formula	space group	method	static ε_r	measured
trigonal lanthanum scandium oxide	P3m1, No. 156	DFT-PBE	25.7	LaScO3 (Pnma): static permittivity 30 (298 K)